Calculated properties

RPBE run on trigonal TaSi₅C₆ [P3m1, #156] finished: average DOS within approximately ±0.4 eV of the Fermi level = 0.178 states/eV per atom
PBE+D3(BJ) run on orthorhombic Sn₅CdO₆ [Pmm2, #25], +1% biaxial strain in the (001) plane, other dimensions held (remark: doubtful) finished: average DOS within approximately ±0.4 eV of the Fermi level = 0.121 states/eV per atom